| Compound | Symmetry | Theory | Formation energy [eV/atom] |
|---|---|---|---|
| HgRhNiIn | F-43m | WC | -0.14 |